According to HSE06 at r2SCAN's lattice, a pair made of O-site F and O-site N in hexagonal lanthanum oxide in P-3m1 (charge state 0, occupying a 6-coordinated and a 4-coordinated O site, Cs point symmetry) has a mean distance from N to 4 La neighbours (for the defect's N) of 2.350 Å and a mean distance from F to 6 La neighbours (for the defect's F) of 2.812 Å.